Simulation summary

crystal & symmetry & functional & volume per atom [Å³ per atom] \\
\hline
PbGeS$_2$ & #26 & optB86b-vdW & 23 \\
FeCoGa4 & I4/mmm & r2SCAN meta-GGA & 15 \\
Ir$_4$Ba$_5$NaO$_{18}$ & #1 & r2SCAN meta-GGA & 15 \\
Al$_2$MgC$_2$ & #164 & r2SCAN meta-GGA & 11 \\